decomposition of surface-bound Cu(CH3C(O)CHC(CH2)O)(P(CH3)3) to adsorbed Cu(P(CH3)3) and CH3C(O)CHC(CH2)O fragments on the copper (111) surface by harmonic transition-state theory on rev-vdW-DF2 (remark: this method missed its lab check on barriers) => base-10 logarithm of the forward reaction rate constant in s⁻¹ at 200 °C 8.2, base-10 logarithm of the forward reaction rate constant in s⁻¹ at 300 °C 8.9, base-10 logarithm of the forward reaction rate constant in s⁻¹ at 400 °C 9.4, log10 of the reverse rate constant in s⁻¹ at 300 °C, per site at unit coverages 12.8
reaction Ti(CH3CH(CH3)O)2* + H* → Ti(CH3CH(CH3)O)* + CH3CH(CH3)OH* on Si-terminated C54-TiSi2(111) by harmonic transition-state theory on rev-vdW-DF2 (remark: this method missed its lab check on barriers; the saddle is only one stage's, and another may be higher; DFT didn't follow the whole path) => lg(kf/s⁻¹) at 200 °C, site-normalised, unit coverages 0.9, lg(kf/s⁻¹) at 300 °C, site-normalised, unit coverages 3.1, lg(kf/s⁻¹) at 400 °C, site-normalised, unit coverages 4.7, log10 of the reverse rate constant in s⁻¹ at 300 °C, per site at unit coverages 10.9